La2InCuSi2 (P-6m2) by r²SCAN (remark: doubtful) => c-axis Drude plasma frequency 1.059 eV
Hf2OS (P63/mmc, #194), cell parameters taken from Hf2CS by HSE06 => calculated band-gap energy 0.00 eV